{"compound": "α-cristobalite SiO2(101) with 4.9 single silanols per nm²", "system": "band of the bend of OH bonded to Si (mixed with the Si-O stretch of OH bonded to Si; motion of the slab's own bonds; the lower in wavenumber of 2 such; 2 modes per cell) at the reacting site before the step Zn-O-H* + HfCl4 → Zn-O-HfCl3* + HCl (earlier: ZnMe2 binds at O-H and loses Me as CH4, then H2O replaces the grafted group's Me with OH, releasing CH4), 1.6 nm² cell", "method": "PBEsol", "remark": "not checked against measurements; rough, from few k-points", "infrared intensity (per cell, summed over both in-plane directions) [km/mol]": 220}